Computed values

- OH-terminated α-cristobalite SiO<sub>2</sub>(101) with 4.9 OH nm⁻² as single silanols, reaction O-SiH2Me* + NH3 → O-SiHMe(NH2)* + H2 (co-reactant's ligand exchange; following O-H* + SiH3Me → O-SiH2Me* + H2; the grafted Si is bonded to one O of the surface), 1.63 nm² cell: RPBE//r2SCAN+rVV10 (remark: r2SCAN+rVV10 missed its lab check on barriers; a higher saddle may lie on the way) E(TS) − E(adsorbed reactants) 1.47 eV, transition state energy E<sub>TS</sub> referenced to the non-interacting reactants 1.09 eV, backward activation energy from the adsorbed product complex 1.68 eV
- PH<sub>2</sub>⁻-forming DEA pathway of gaseous PH<sub>2</sub>(hmds), e⁻ + PH<sub>2</sub>(hmds) → PH<sub>2</sub>⁻ + hmds, hmds: bis(trimethylsilyl)amido: ωB97M-V//ωB97X-D3(BJ) (remark: not checked against measurements) thermodynamic energy threshold E<sub>thr</sub> at 0 K 2.21 eV
- 4H-SiC, Pt dopant on a Si site (Pt<sub>Si</sub>), 4H polytype, charge 0, spin 1, on the hexagonal site of Si, about Cs symmetry, nucleus: Si with 4 C at 1.85 to 1.89 Å, 3.13 Å from the atom with the most spin, mean of 2 alike: PBEsol on HSE06 geometries (remark: the ground state is unsure; the isotropic part lacks core polarization) isotropic HFCC of ²⁹Si -10.9 MHz, axial spin-dipolar term b of the ²⁹Si A-tensor (A∥ = a<sub>iso</sub> + 2b) -0.67 MHz
- amorphous Si<sub>2</sub>N<sub>2</sub>O with NH<sub>2</sub> (1.7 nm⁻²), OH (3.4 nm⁻²) and NH (3.4 nm⁻²), after adsorption of HCl at 5.1 nm⁻², reaction HCl(g) → HCl(surface, split or whole), 1.18 nm² cell: r2SCAN+rVV10 (remark: not checked against measurements; a rebuilt layer, which a real surface needn't reach; its edge-sharing tetrahedra may be unusually reactive; one patch of a glass that a learned potential made; the starting surface has a lower form) integral reaction energy at this coverage, averaged from zero coverage -1.24 eV, mean differential reaction energy over the coverage step from 3.4 per nm² to this coverage -0.92 eV